Calculated properties

r²SCAN gives Ga4O5 (space group C2/m) a crystal density of 5.55 g/cm^3, an energy relative to the most stable decomposition products of 148 meV/atom, a cohesive energy of 4.64 eV/atom and a density of states at the Fermi level of 0.09 per eV per atom.
r²SCAN gives delafossite GaCuO2 a crystal density of 6.30 g/cm^3, an energy relative to the most stable decomposition products of -12 meV/atom and a cohesive energy of 4.61 eV/atom. Experimentally, it has a density of 6.034 g/cm³ (X-ray).
r²SCAN gives B6Sb (space group P-3m1) a crystal density of 3.49 g/cm^3, an energy relative to the most stable decomposition products of 131 meV/atom and a cohesive energy of 5.54 eV/atom.
r²SCAN gives Rb2Zr2Nb5O10 (space group I4/mmm) a crystal density of 5.70 g/cm^3, a cohesive energy of 6.41 eV/atom and a density of states at the Fermi level of 0.149 per eV per atom.
rev-vdW-DF2 gives Sb3AsI12Br8Cl24 (space group P-1) a crystal density of 3.67 g/cm^3 and an energy relative to the most stable decomposition products of 35 meV/atom.
r²SCAN gives zinc-blende LaN a crystal density of 5.77 g/cm^3 and a cohesive energy of 5.80 eV/atom. Experimentally, LaN (Fm-3m) has a density of 6.73 g/cm³ and a cohesive energy of 1205 kJ/mol, or 6.244 eV per atom (heats of formation).
r²SCAN predicts that Hf3Zn8Mg24Li4O40 (space group P1) has a crystal density of 5.02 g/cm^3, an energy relative to the most stable decomposition products of 49 meV/atom and a cohesive energy of 5.12 eV/atom.
r2SCAN+rVV10 gives In2ScAg3Te6 (space group I-42d) a crystal density of 5.63 g/cm^3, an energy relative to the most stable decomposition products of 65 meV/atom and a cohesive energy of 3.28 eV/atom.
r2SCAN+rVV10 gives PdCa2KSbO6 (space group C2/c) a crystal density of 4.76 g/cm^3, an energy relative to the most stable decomposition products of 67 meV/atom and a cohesive energy of 4.82 eV/atom.
r²SCAN predicts that Sc5ZrN4 (space group C2/m) has a crystal density of 4.37 g/cm^3, an energy relative to the most stable decomposition products of 58 meV/atom, a cohesive energy of 6.20 eV/atom and a density of states at the Fermi level of 0.31 per eV per atom.
r²SCAN gives Y3Ag2NaF12 (space group P3) a crystal density of 5.40 g/cm^3, an energy relative to the most stable decomposition products of 7 meV/atom and a cohesive energy of 5.22 eV/atom.
r²SCAN predicts that Pd3Bi3O11 (space group Pn-3) has a crystal density of 9.16 g/cm^3, an energy relative to the most stable decomposition products of -38 meV/atom, a cohesive energy of 3.85 eV/atom and a density of states at the Fermi level of 0.14 per eV per atom.
r2SCAN+rVV10 predicts that Sc2Ge3Br6Cl6 (space group P-31m) has a crystal density of 3.51 g/cm^3, an energy relative to the most stable decomposition products of 28 meV/atom and a cohesive energy of 3.65 eV/atom.
r²SCAN gives HgAg2GeSe2S2 (space group Pc) (no spin) a crystal density of 5.94 g/cm^3 and a cohesive energy of 2.90 eV/atom.
r2SCAN+rVV10 gives MgSnO2(OH)2 (space group C2/m) a crystal density of 4.38 g/cm^3, an energy relative to the most stable decomposition products of 34 meV/atom and a cohesive energy of 4.56 eV/atom.
r²SCAN gives Sc2Co2NiSi (space group Cmcm) a crystal density of 5.97 g/cm^3, an energy relative to the most stable decomposition products of 14 meV/atom, a cohesive energy of 5.04 eV/atom and a density of states at the Fermi level of 0.57 per eV per atom.
r²SCAN predicts that W5Sc2B7 (space group Cmcm) has a crystal density of 11.90 g/cm^3, an energy relative to the most stable decomposition products of 17 meV/atom and a density of states at the Fermi level of 0.18 per eV per atom.
r²SCAN predicts that Cr2B (space group I4/mcm) has a crystal density of 6.88 g/cm^3, an energy relative to the most stable decomposition products of 66 meV/atom, a cohesive energy of 4.61 eV/atom and a density of states at the Fermi level of 0.71 per eV per atom. As measured, it has a density of 6.53 g/cm³ (tetragonal).
r²SCAN predicts that CeNaGe2N4 (space group I-4) has a crystal density of 5.70 g/cm^3, an energy relative to the most stable decomposition products of 32 meV/atom and a cohesive energy of 4.66 eV/atom.
BEEF-vdW predicts that Ti3Al5O13 (space group P-1) has a crystal density of 3.95 g/cm^3, an energy relative to the most stable decomposition products of 67 meV/atom and a density of states at the Fermi level of 0.13 per eV per atom.
r²SCAN gives MgRe2N4 (space group P2) a crystal density of 9.79 g/cm^3 and a cohesive energy of 5.67 eV/atom.
r2SCAN+rVV10 gives W3SbSe5 (space group Cm) a crystal density of 9.29 g/cm^3, an energy relative to the most stable decomposition products of 121 meV/atom and a cohesive energy of 5.00 eV/atom.
r²SCAN predicts that Ti9O4N7 (space group P-3m1) has a crystal density of 4.81 g/cm^3, an energy relative to the most stable decomposition products of 62 meV/atom, a cohesive energy of 6.65 eV/atom and a density of states at the Fermi level of 0.40 per eV per atom.
r²SCAN gives SrCdSn (space group P-62m) a crystal density of 6.04 g/cm^3, an energy relative to the most stable decomposition products of 34 meV/atom, a cohesive energy of 2.62 eV/atom and a density of states at the Fermi level of 0.13 per eV per atom.